| compound | space group | system | functional | remark | result |
|---|---|---|---|---|---|
| polar orthorhombic (Pca21) ZrO2 with Ga on 12.5% of the cation sites and Ta on 12.5% of the cation sites | - | stress-free, one quasi-random Zr24Ga4Ta4O64 cell, single domain, axis 1 the long one and 3 along the polarization as counted from fluorite | DFT-PBEsol | not checked against measurements; linear only in small strains; functionals disagree widely | piezoelectric constant d33 -2.6 pm/V; piezoelectric constant d33,f of a clamped film (along c) -6.60 pm/V |
| amorphous form of InGaZnO₄ | - | O atom (neighbours Zn at 1.96 Å (which has 4 O), Ga at 2.03 Å (5 O), In at 2.13 Å (5 O), In at 2.29 Å (6 O); 2.71 Å from the defect) at an O vacancy (charge +2; the missing O was bonded to 1 In, 1 Ga and 2 Zn; nearest metals Zn at 2.2 Å, Zn at 2.4 Å, In at 2.4 Å, Ga at 3.0 Å and In at 3.6 Å) | HSE06 on r2SCAN geometries | such values missed their lab check; a learned potential made the glass; includes a lasting rearrangement of the glass; the sign means little, as η is near 1 | quadrupole coupling C_Q of ¹⁷O 2.00 MHz; field-gradient asymmetry η 0.95 |
| In-Ga-Zn oxide (amorphous, 2:1:1 metal atomic ratio) | - | O atom (bonded to 2 In and 1 Ga at 1.87 to 2.13 Å), quenched sample no. 1, free of defects | LAK on r2SCAN geometries | such values missed their lab check; a learned potential made the glass | quadrupole coupling C_Q of ¹⁷O 1.99 MHz |
| quartz (SiO₂) | P3₂21 | nearest-neighbor B_Si–P_Si pair, charge 0, C1 symmetry, local vibrational mode: the 2nd highest of 6 | HSE06 at r2SCAN's lattice | its lab check passed, but had no case like this | harmonic wavenumber 1342 cm-1 |